Computed values

Within MACE-MPA-0 (machine-learned potential), Ge2LaPdSi in #107 ((100) biaxial strain, ε = +1%) is found to have a lowest zone-center optical phonon frequency (negative if imaginary) of 84.66 cm-1.

the gold gallium selenide AuGaSe2 in #84 ((110) biaxial strain, ε = +1%) was studied in GGA-PBEsol, where its lowest zone-center optical phonon frequency (negative if imaginary) equals 41.48 cm-1.

the zirconium niobium molybdenum nitride Zr2NbMoN4 in #25 was studied in MS-PBEl, where its volume equals 11.2 A^3/atom.

the Fe-Sn compound Fe4Sn3 in #139 was studied in r²SCAN, where its lowest zone-center optical phonon frequency (negative if imaginary) equals 39.52 cm-1.

the Ag-Cu compound Ag2Cu in #139 was studied in r²SCAN, where its phonon resistivity ρ_ph perpendicular to c at room temperature equals 2.523 μΩ-cm, its phonon-limited electrical resistivity ρ_c at room temperature equals 2.453 μΩ-cm, its e-ph coupling constant equals 0.175 and its electron mean free path at room temperature equals 34.36 nm.

Within evGW@r2SCAN, AlBN2 in #7 is found to have a calculated smallest direct gap of 5.173 eV.

Within GGA-PBEsol, As3Ga3InN in #6 is found to have a lowest zone-center optical phonon frequency (negative if imaginary) of 52.35 cm-1.

Nb2CSe2 in R-3m was studied in rVV10 (remark: without LO-TO splitting), where its highest optical phonon frequency at Γ equals 538 cm-1.

the hafnium vanadium carbide HfV2C in #65 (at the lattice parameters of HfTi2C) was studied in PBEsol+SOC, where its magnetization M equals 0.06 μ_B/atom.

the W-Nb compound W2Nb in #63 ((100) biaxial strain, ε = -1.2%) was studied in HSE06, where its volume equals 16.1 A^3/atom.

Within MACE-MPA-0 (machine-learned potential), the Co-Rh-Zn compound CoRh2Zn in #123 is found to have a shear modulus (VRH average) of 49.77 GPa, a Hill-averaged Young's modulus of 137.1 GPa, a Poisson's ratio (Voigt–Reuss–Hill average) of 0.378, a longitudinal sound speed in the polycrystalline material of 4.977 km s⁻¹, an aggregate shear-wave velocity V_S of 2.208 km s⁻¹ and a θ_D from elastic constants of 312.1 K.

the Ti-Nb-Cu compound Ti2NbCu6 in #191 was studied in GGA-PBEsol, where its lowest zone-center optical phonon frequency (negative if imaginary) equals 93.85 cm-1, its phonon resistivity ρ_ph perpendicular to c at room temperature equals 26.53 μΩ-cm, its phonon-limited electrical resistivity ρ_c at room temperature equals 12.42 μΩ-cm, its e-ph coupling constant equals 0.358 and its electron mean free path at room temperature equals 6.305 nm.

the Au-Li-Zn compound AuLi2Zn in #216 was studied in r²SCAN, where its mass density equals 7.853 g/cm³, its avg. NN distance r_NN equals 2.667 Å, its unit cell dimension a equals 6.159 Å and its average distance from the Li site to its 12 nearest neighbors equals 2.804 Å.

Zr2Ir3Cd2 in R-3m (+2.4% uniaxial strain along [1-100]) was studied in LDA, where its density of states within about 0.2 eV of the Fermi energy equals 0.512 states/eV per atom.

Within r2SCAN-L, ThCr2Si2-type As2LaNi2 ((001) biaxial strain, ε = +0.75%) is found to have a density of states within about 0.2 eV of the Fermi energy of 0.500 states/eV per atom.

the yttrium indium aluminum nitride YInAl2N4 in #82 was studied in DD-r2SCANH, where its calculated smallest direct gap equals 3.723 eV.